First-principles data

| Compound | Space group | Method | Result |
|---|---|---|---|
| Zr3O | R-3c | r2SCAN | resistivity × MFP, worst axis 51.3 ×10⁻¹⁶ Ω m² |
| tetragonal LaScAs | P4/nmm, no. 129 | r2SCAN+rVV10 | resistivity × MFP, worst axis 44.5 ×10⁻¹⁶ Ω m²; transport spin polarisation 59 % |
| HfCoAl3 | Pnma | r2SCAN | resistivity × MFP, worst axis 33.0 ×10⁻¹⁶ Ω m² |
| tetragonal ZrVPd6 | P4/mmm, no. 123 | r2SCAN | resistivity × MFP, worst axis 27.2 ×10⁻¹⁶ Ω m²; transport spin polarisation 3 % |
| MnTi6S12 | C2/m | r2SCAN | resistivity × MFP, worst axis 146 ×10⁻¹⁶ Ω m²; transport spin polarisation -35 % |
| orthorhombic RbKPdAs | Ama2, no. 40 | r2SCAN+rVV10 | resistivity × MFP, worst axis 956 ×10⁻¹⁶ Ω m²; transport spin polarisation -29 % |
| HfTaPt4 | C2/m | r2SCAN | resistivity × MFP, worst axis 25.2 ×10⁻¹⁶ Ω m² |
| monoclinic ordered Sc3In1.5Ga0.5 | P21/m, no. 11 | r2SCAN | resistivity × MFP, worst axis 45.0 ×10⁻¹⁶ Ω m²; transport spin polarisation -14 % |
| monoclinic Ca2AgSn2 | C2/m, no. 12 | r2SCAN | resistivity × MFP, worst axis 43.8 ×10⁻¹⁶ Ω m² |
| triclinic Mg3In2Ga2 | P-1, no. 2 | r2SCAN | resistivity × MFP, worst axis 14.5 ×10⁻¹⁶ Ω m² |
| CaScMg4 | C2/m | r2SCAN | resistivity × MFP, worst axis 18.5 ×10⁻¹⁶ Ω m² |
| monoclinic Ba2CaMg2 | P21/m, no. 11 | r2SCAN | resistivity × MFP, worst axis 66.9 ×10⁻¹⁶ Ω m²; transport spin polarisation 7 % |